First-principles data

compound, space group, case, functional, "nearest-neighbour Rh–N distance, charge state +2 [Å]", "Δr(Rh) from the lattice site, q = +2 [Å]", "nearest-neighbour Rh–N distance, charge state +1 [Å]", "Δr(Rh) from the lattice site, q = +1 [Å]"
YAl3N4, "Cm, monoclinic", "Rh substituting for Al, atomically ordered alloy, substitution at the 2a Wyckoff site, 4 neighbouring N atoms, average site–N distance 1.95 Å", r²SCAN, 1.81, 0.57, 1.91, 0.12